{"formula": "M-phase (P21/c) Hf0.5Zr0.5O2 (001) film with 6 layers of metal ions and vacuum on both sides", "case": "Hf and Zr in alternate planes, 2×1 cell, bare, doped with 1 Be for Hf and 1 O vacancy per 53 Å² cell, dopants in the outermost cation layer at the face with the lower vacuum level before doping", "xc": "r2SCAN on r2SCAN+rVV10 geometries", "remark": "not checked against measurements", "E_sol per Be (wurtzite BeO → monoclinic HfO2) [eV per Be]": 0.511, "dopant-induced change in the vacuum energy difference across the slab (surface with higher E_vac before doping minus the opposite surface) [eV]": 0.23}
{"formula": "t-ZrO2 (101) slab in vacuum (P42/nmc, 6 cation layers)", "case": "indexing cell: 3.6 × 3.6 × 5.2 Å, surfaces: bare, defects per 45 Å² cell: 1 Be_Zr and 1 V_O, dopant position: outermost cation layer", "xc": "r2SCAN+rVV10", "remark": "not checked against measurements", "E_sol per Be (wurtzite BeO → monoclinic ZrO2) [eV per Be]": 1.173, "change in vacuum-level discontinuity on dopant incorporation (surface near the dopants minus remote surface) [eV]": -0.09}